Calculated properties

Q: What does r2SCAN+rVV10 give for WCl5 adsorbed on bare bixbyite In2O3(111) (coverage 0.56 per nm², intact) (remark: the gap nearly closes, so it's sensitive to the cell and method; at best metastable, as a reacted form is lower in r2SCAN+rVV10)?
A: The d_min(Cl_ads-In_surf) is 2.58 angstrom, the d_min(W_ads-O_surf) is 1.82 angstrom and the largest-magnitude change in W-Cl bond length on adsorption (signed) is 0.350 angstrom.

Q: What does r2SCAN on HSE06 geometries give for the C-Si pair (C_O–Si_Al) in corundum (Al₂O₃) (charge +1, spin 1, about C1 symmetry)?
A: The summed spin population Σρ(Al) is 0.16 electrons, the summed spin population Σρ(C) is 1.43 electrons, the summed spin population Σρ(O) is 0.41 electrons and the summed spin population Σρ(Si) is 0.00 electrons.

Task: estimate the HSE06 on r2SCAN geometries result for an O atom (bonded to 1 In, 1 Ga and 2 Zn; 3.10 Å from the defect) at an O vacancy holding one H (charge +1; as H on metal; the missing O was bonded to 1 Ga and 3 Zn; nearest metals Ga at 1.7 Å, Zn at 2.0 Å, Zn at 2.1 Å, Zn at 2.6 Å and Zn at 3.4 Å) in amorphous multicomponent oxide with In, Ga and Zn cations in a mole ratio of 1:3:6 (remark: such values missed their lab check; a learned potential made the glass).
Answer: NQCC C_Q for ¹⁷O 3.66 MHz

Q: What does HSE06 on r2SCAN geometries give for an O atom (bonded to 2 Ga and 2 Zn; 3.15 Å from the defect) at interstitial H (charge -1; as a hydroxyl; nearest metals In at 2.6 Å, Ga at 2.6 Å, In at 2.7 Å, Ga at 2.8 Å and In at 2.8 Å) in amorphous multicomponent oxide with In, Ga and Zn cations in a mole ratio of 2:3:1 (remark: such values missed their lab check; a learned potential made the glass; metals trap two of the electrons, and in HSE06 such forms are almost never as stable as charge +1; includes a lasting rearrangement of the glass)?
A: The NQCC C_Q for ¹⁷O is 3.45 MHz.

Q: What does DFT-HSE06 give for H-decorated O vacancy near the interface of amorphous HfO₂ on amorphous Al₂O₃ (0.1 Å into the amorphous Al2O3 from interface 1) (remark: one site in one model)?
A: The shortest bond length of the H atom, to Hf, charge state -1 is 1.936 angstrom and the IAO partial charge on H (charge state -1) is -0.24 e.

Q: What does rev-vdW-DF2 give for a bilayer of MoSSe (S-Mo-Se from the bottom) on MoSSe (Se-Mo-S from the bottom) in AbA BcB stacking (under a vertical pressure of 8 GPa, sites lettered from the bottom, anions in capitals) (remark: not checked against measurements)?
A: The dipole potential step (upper vacuum relative to lower vacuum) is -158.1 mV, the interlayer shear frequency ωS in the rigid-layer model is 37.2 1/cm, the wavenumber of the rigid-layer breathing mode is 66.3 1/cm, the splitting between the two highest valence bands at K is 171 meV and the site-averaged interlayer electrostatic potential difference φ_upper − φ_lower is -154.4 mV.

Q: What does r2SCAN+rVV10//rev-vdW-DF2 give for the reaction SiH2CH3* → SiHCH3* + H* on Si/Ti-terminated Ti5Si3(0001) (remark: not checked against measurements; run without spin, with rev-vdW-DF2's change with spin added; the program warned about an electronic state)?
A: The reaction energy E_rxn, non-interacting separate adsorbates is -0.56 eV.

Task: estimate the r2SCAN with half a core hole result for an O atom (neighbours In at 2.06 Å (which has 5 O), In at 2.15 Å (6 O), In at 2.20 Å (6 O), In at 2.36 Å (6 O)) in amorphous ternary oxide containing indium and gallium in a mole ratio of 2 to 1 (defect-free, quenched sample 3, 1 eV broadening, energy scale calibrated to ZnO's measured peak) (remark: not checked against measurements; a learned potential made the glass).
Answer: cross section at the 1st of 3 maxima in the O K-edge NEXAFS spectrum 1.11 Mb, cross section at the 2nd of 3 maxima in the O K-edge NEXAFS 0.75 Mb and σ_peak (O K-edge XAS, peak 3 of 3) 0.98 Mb